DFT results

Within DFT-r2SCAN, In2Ga4ScAlS12 (P1) is found to have a mean atomic volume of 20.8 Å^3/atom.